Simulation summary

When Mo on Al's site near the interface of amorphous Al2O3 on monolayer MoS2 (2.9 Å into the amorphous Al2O3 from interface 1, at a site bonded to 4 O) is calculated with HISS (remark: one site in one model; not converged with the cell's size; the same calculation in HSE06 missed its lab check), the (+2/+1) charge transition level above the VBM of monolayer MoS2 is 1.37 eV.
When interstitial O near the interface of amorphous HfO2 on monolayer MoS2 (0.1 Å into the monolayer MoS2 from interface 2, bonded to 3 Hf at charge +2, bonded to 3 Hf at charge -2) is calculated with r²SCAN+rVV10 (remark: one site in one model; a metastable level in HSE06; the defect moves or rebonds away from this site; its depth differs with its charge; the same calculation in HSE06 missed its lab check), the (-1/-2) charge transition level above the VBM of monolayer MoS2 is 0.71 eV.